First-principles data

Task: estimate the HISS result for a two-dimensional crystal of PtS2Cl2 (C2/m, no. 12) (layer count 4).
Answer: IP 7.84 eV